formula, system, method, remark, soft-mode frequency along a [cm-1], soft-mode frequency along b [cm-1], soft-mode frequency along c [cm-1], soft-mode share of the ionic permittivity along a, soft-mode share of the ionic permittivity along b, soft-mode share of the ionic permittivity along c
GeO2 (rutile), "stress-free, space group P42/mnm, the ideal rutile cell's axes a ≤ b", LDA, the same calculation in r2SCAN+rVV10 missed its lab check, 300, 300, 502, 0.80, 0.80, 1